Calculated properties

PW91 predicts that a sheet of Hf6S10TeSe (+3% biaxial strain in its plane) has a CBM depth below vacuum of 5.05 eV. WC gives a sheet of GeSSe (+1% biaxial strain in its plane) (remark: doubtful) a CBM depth below vacuum of 6.25 eV. HSE06@PBE gives an isolated sheet of WS2 a CBM depth below vacuum of 3.52 eV. PBE predicts that an isolated sheet of SnO (uniaxial strain ε_xx = +2.4%, x ∥ shortest lattice vector) has a CBM depth below vacuum of 2.37 eV. PBE predicts that an isolated sheet of BiSbSeTe2 (remark: doubtful) has a CBM depth below vacuum of 4.34 eV. PBE0@PBE predicts that an isolated sheet of CdBrI (both in-plane lattice constants changed by +0.8%) (remark: doubtful) has a CBM depth below vacuum of 3.19 eV. MS2 predicts that an isolated sheet of GeCrTe3 has a CBM depth below vacuum of 4.68 eV. PBE gives a sheet of GdYBr6 (-1% biaxial strain in its plane) a CBM depth below vacuum of 5.17 eV. PBE gives a sheet of Sn2SSe (+1.6% uniaxial strain in its plane, at right angles to a shortest lattice vector) a CBM depth below vacuum of 3.43 eV. PBEsol gives an isolated sheet of Bi5SbTe9 (both in-plane lattice constants changed by +1%) a CBM depth below vacuum of 4.59 eV. PBE predicts that an isolated sheet of SnZnSSe (remark: doubtful) has a CBM depth below vacuum of 4.53 eV. HSE03 gives an isolated sheet of Sb2S3 a CBM depth below vacuum of 4.19 eV. HSE06 predicts that an isolated sheet of MoSSe (uniaxial strain ε_xx = +3.6%, x ∥ shortest lattice vector) (remark: doubtful) has a CBM depth below vacuum of 3.90 eV. PBE+U gives an isolated sheet of NiPS3 (remark: not the ground state) a CBM depth below vacuum of 4.65 eV. PBE gives a sheet of WMoSe4 a CBM depth below vacuum of 3.62 eV. PBE gives an isolated sheet of SnZrF6 (both in-plane lattice constants changed by +0.5%) a CBM depth below vacuum of 2.06 eV. r2SCAN gives an isolated sheet of ZnO a CBM depth below vacuum of 3.09 eV. PBEsol gives an isolated sheet of GaSe (both in-plane lattice constants changed by +1%) a CBM depth below vacuum of 3.96 eV. PBE gives an isolated sheet of ScBiSb2Se2Te4 (uniaxial strain ε_xx = +3%, x ∥ shortest lattice vector) (remark: doubtful) a CBM depth below vacuum of 4.74 eV. PBEsol gives an isolated sheet of GeSe a CBM depth below vacuum of 3.44 eV. RPBE gives an isolated sheet of ordered WSe1.5Te0.5 (both in-plane lattice constants changed by +1.6%) (remark: doubtful) a CBM depth below vacuum of 3.44 eV. LDA+SOC predicts that an isolated sheet of ordered W0.5Mo0.5Te2 (both in-plane lattice constants changed by +2.4%) has a CBM depth below vacuum of 4.30 eV. PBE predicts that a sheet of BN (+2.25% biaxial strain in its plane) has a CBM depth below vacuum of 1.42 eV. HSE06@PBE predicts that an isolated sheet of Si3C5 (both in-plane lattice constants changed by -0.8%) (remark: doubtful) has a CBM depth below vacuum of 3.86 eV. PBEsol predicts that an isolated sheet of GeSnS2Se2 has a CBM depth below vacuum of 5.51 eV. HSE06@PBE predicts that an isolated sheet of MoO3 (both in-plane lattice constants changed by +0.5%) has a CBM depth below vacuum of 6.30 eV. PBEsol predicts that an isolated sheet of ordered InTe0.5Se0.5 (both in-plane lattice constants changed by +1.5%) (remark: doubtful) has a CBM depth below vacuum of 4.34 eV. PBE+D3 predicts that an isolated sheet of AsP has a CBM depth below vacuum of 3.90 eV. r2SCAN gives an isolated sheet of ordered GaSe0.5S0.5 (remark: doubtful) a CBM depth below vacuum of 3.69 eV. HSE06 gives a sheet of SnGeSe2 (+3% biaxial strain in its plane) a CBM depth below vacuum of 3.75 eV. PBE gives an isolated sheet of SbVC2 (both in-plane lattice constants changed by +1.2%) (remark: doubtful) a CBM depth below vacuum of 5.20 eV. PBEsol gives an isolated sheet of ordered AlTe0.5Se0.5 (both in-plane lattice constants changed by -1%) a CBM depth below vacuum of 3.79 eV.